GGA-PBEsol gives the (01-15) face of V3Nb2Ge in R-3m, no. 166 a surface energy of 2.55 J/m². r²SCAN predicts that the (101) face of Sn5Ru10Ta2TiLu2 in I4/mmm, no. 139 has a surface energy of 2.18 J/m². r²SCAN predicts that the (0001) face of CdK4AsP in R3m, no. 160 has a surface energy of 0.18 J/m². r²SCAN+D4 gives the (011) face of tellurium(IV) oxide (TeO2) in Pnma, no. 62 (remark: perhaps lowered by a distortion) a surface energy of 0.35 J/m². r²SCAN gives the (331) face of Heusler InTiPd2 a surface energy of 1.53 J/m². r²SCAN predicts that the (210) face of WV8Ge in I4_1/a, no. 88 has a surface energy of 2.63 J/m². r²SCAN+rVV10 predicts that the (310) face of CuNaTe in F-43m, no. 216 has a surface energy of 0.40 J/m². r²SCAN+rVV10 predicts that the (012) surface of K3BSe3 in P21/m has a surface energy of 0.28 J/m².